DFT results

With r²SCAN, we obtain for the (11-20) surface of Nb3VN4 (P3m1) (4.7 Å film) an ionisation energy of 3.47 eV. With HSE06, we obtain for a Ga-on-Cd substitution in rhombohedral CdInSbSe (R3m) (1 in 7) a calculated widest gap in the density of states around EF of 0.322 eV and a calculated energy separation between the highest filled and lowest empty states of 0.000 eV. Calculations on tetragonal CuCd2InS4 (I-42m) with r²SCAN yield a unit cell dimension a of 5.683 Å, a c lattice constant of 11.53 Å, a volumetric mass density of 4.740 g/cm^3, an average nearest-neighbour interatomic distance of 2.399 Å and a shortest interatomic distance of 2.323 Å. With MS1, we obtain for a (001) surface slab of TiMoAl4 (about 12 Å thick ({001} on the underlying tetragonal axes), with Nb for the outermost Ti) a DOS within ~0.2 eV of EF of 0.646 states/eV per atom.